First-principles data

crystal	symmetry	functional	result
ThNiIn	P-62m	MACE-MPA-0 (machine-learned potential)	volume per atom 22 Å^3/atom
SnSi₅	P3m1	r2SCAN+rVV10	calculated E_LUMO − E_HOMO 0.185 eV